With DFT (PBEsol), we obtain for SnGe3Si2N8 in Pm (-1.5% uniaxial strain along [100]) an electron effective mass m* of 0.32 m0.
With DFT (PBEsol), we obtain for Zr₃TiO₈ in Amm2 (at 4 GPa) an atomic volume of 10.6 Å^3/atom.